DFT results

(100) AlBP₂ surface (space group #12), 11.7 Å thick layer
functional: DFT (PBEsol)
mean distance to the nearest neighbour: 2.006 Å
distance between the film's outermost nuclei: 9.988 Å
shortest distance between two atoms: 1.902 Å

Ni₂CaSi₂ (space group #139), neutral calcium vacancy (V_{Ca}), 25-atom supercell
functional: DFT (PBE)
density of states within about 0.4 eV of the Fermi level: 0.618 states/eV per atom

15R-SiC, neutral carbon vacancy (V_{C}) (site 5 of 5), 70-atom supercell
functional: r2SCAN meta-GGA
net spin moment of the cell: 2 μB
largest spin moment on one atom: 0.108 μB

Al₂B₃P₅ (space group #8)
functional: PET-MAD-S 1.6+D3(BJ) (machine-learned potential)
formation energy: -0.37 eV/atom

ReMo₂TiS₈ (space group #25)
functional: GFN1-xTB (tight binding)
density of states within about 0.4 eV of the Fermi level: 0.579 states/eV per atom

(100) ordered Sc₀.₇₅In₀.₂₅N surface (space group #139), 9.0 Å thick layer
functional: r2SCAN meta-GGA
electron affinity: 2.44 eV

Sn₂CoMn (space group #225)
functional: DFT (PBEsol)
remark: not the ground state
largest spin moment on one atom: 2.531 μB

(110) pyrite-type NiS₂ surface, 5.9 Å thick layer
functional: DFT (PBEsol)
surface energy: 0.74 J/m2

Ga₄Ta₂ScYAs₄ (space group #21)
functional: DFT (PBEsol)
formation energy: -0.45 eV/atom

Li3Al2GaO6 (space group P31m), (10-10) surface, 13.9 Å film
functional: PW91
ionization potential: 5.89 eV

AlSc₂Ga₃P₃N₃ (space group #8)
functional: r²SCAN+rVV10
remark: doubtful: it includes the strain energy of another functional's geometry
energy of mixing from Ga3Sc2AlN6 and Ga3Sc2AlP6 in the P31m structure: -30.05 meV/atom

Ga₂ZnSe₄ (space group #82), germanium atom occupying a gallium lattice site (Ge_{Ga}) (site 2 of 2), 25% Ge doping, +3% biaxial strain in the (001) plane
functional: DFT (PBE)
lattice constant a: 5.799 Å
lattice constant c: 10.90 Å
mean distance from the doped site to its 4 nearest neighbours: 2.573 Å
change in volume per atom: 1.295 %